According to GGA-PBEsol, the band of the symmetric C-H stretch of CH2 bonded to C and N (the lower in wavenumber of 2 such; one mode per cell) at the reacting site after the step Hf(NEtMe)4 → Hf(NEtMe)3* + NEtMe* on p(2×2) buckled-dimer reconstruction of clean Ge(100) (1.3 nm² cell) (remark: another conformer than in r2SCAN+rVV10; the product may have lower forms) has a harmonic vibrational wavenumber ν̃ of 2850 cm-1. At the GGA-PBEsol level, the band of the skeletal bend at S bonded to C and three O (mixed with the bend of OH bonded to two Hf; the higher in wavenumber of 2 such; 4 modes per cell) at the reacting site after the step OH* + MeSO3H → O3SMe* + H2O on HfO2(-111) (monoclinic, hydroxylated, terminal OH 2.3/nm², bridging OH 2.3/nm²) (1.3 nm² cell) (remark: such values missed their lab check in r2SCAN+rVV10; the product may have lower forms) shows a harmonic vibrational frequency (intensity-weighted average) of 522 cm-1.